two H sitting in one O vacancy of amorphous In-Ga-Zn oxide having In:Ga:Zn = 1:4:1
functional: HISS
remark: a learned potential made the glass; not checked against measurements
std. dev. of ε(+2/0) across sites, each charge state taken after any hop to lower energy: 0.29 eV

substitutional hydrogen on an oxygen site (H_O) in amorphous SnO2
functional: HISS
remark: a learned potential made the glass; not checked against measurements; some of its traps are shallow in r2SCAN, and may ionise in a larger cell; at some sites another trap is over 1 eV lower
transition energy E(+1/-1), standard deviation over sites: 0.48 eV
std. dev. of ε(+1/-1) across sites, each charge state taken after any hop to lower energy: 0.55 eV

interstitial H in amorphous In-Zn-O with an In/Zn atomic ratio of 1/5
functional: DD-PBE0
remark: a learned potential made the glass; not checked against measurements; some of its traps are shallow in r2SCAN, and may ionise in a larger cell
transition energy E(+1/-1), standard deviation over sites: 0.19 eV

interstitial H in amorphous In-Ga-Zn oxide (In:Ga:Zn = 10:1:1)
functional: HISS
remark: a learned potential made the glass; not checked against measurements
site-to-site standard deviation of the charge transition level ε(+1/-1) with the -1 state restricted to the hydride: 0.28 eV